DFT results

| formula | space group | system | method | remark | result |
|---|---|---|---|---|---|
| monoclinic Al$_8$N$_4$AsP$_3$ | Cm | - | optB88-vdW | doubtful: the gap is so narrow that the bands may be crossed or inverted | calculated E$_{gap}$ 0.09 eV |
| cubic WCu$_3$ | Fm$\bar{3}$m | - | r²SCAN | - | DOS within ~0.2 eV of E$_F$ 0.571 states/eV per atom; Fermi velocity averaged over the Fermi surface 3.594 10⁵ m/s |
| double perovskite tricalcium tungstate | - | biaxially strained by +1.5% in the (100) plane | SevenNet-0 (machine-learned potential) | - | strain energy per atom 3.762 meV per atom; average in-plane stress (tensile positive) 2.983 GPa |
| tetragonal Pb$_3$Zn$_2$S$_5$ | I$\bar{4}$m2 | - | LAK | - | mean atomic volume 29.2 Å3/atom |
| monoclinic Cu$_4$FeSi$_2$S$_7$ | C2 | - | MACE-MPA-0 (machine-learned potential) | not the ground state; without LO-TO splitting | highest Γ-point phonon frequency 482 cm-1 |
| monoclinic SrO$_6$Br$_2$ | C2/c | - | PBEsol | - | isotropic aggregate V$_S$ 2.128 km s⁻¹; Debye temperature from elastic wave velocities 278.5 K |
| hexagonal Y$_3$MnAl$_3$SiGe | P$\bar{6}$ | ISPIN = 1 | HISS | doubtful: it includes the strain energy of another functional's geometry | energy referenced to the solution from a ferromagnetic initial guess 2564 meV per Mn atom |
| tetragonal Cs$_2$FeBrF$_6$ | I4/mmm | ISPIN = 1 | WC | doubtful: it includes the strain energy of another functional's geometry | relative energy vs. the run started from ferromagnetic order 1379 meV per Fe atom |
| infinite-layer SrCuO2 | P4/mmm | +1.5% uniaxial strain along [001] | HSE06 | - | mean atomic volume 13.3 Å3/atom |
| rhombohedral Na$_2$HgMnCl$_6$ | R3 | - | PET-OMat-S (machine-learned potential) | - | lowest ω$_{opt}$(Γ) (< 0 if imaginary) 50.26 cm-1 |
| orthorhombic SnAl$_2$GeP$_4$ | Amm2 | Amm2-type order, 100% pairs of dissimilar atoms | PET-MAD-S 1.6 (machine-learned potential) | - | VRH shear modulus G 33.04 GPa; aggregate Young's modulus Y (VRH) 82.64 GPa; maximum zone-centre phonon frequency ω$_{max}$ of the modelled cell 432.1 cm-1; energy difference ΔE with respect to the Fmm2 ordered configuration 4.557 meV per atom; ν$_H$ 0.251; polycrystalline P-wave velocity 5.261 km s⁻¹ |
| rhombohedral Cd$_5$Zn$_2$Se$_3$Te$_4$ | R3m | under +3.38% shear between [1$\bar{1}$00] and [11$\bar{2}$0] | HSE06 | - | calculated E$_{gap}$ 0.95 eV |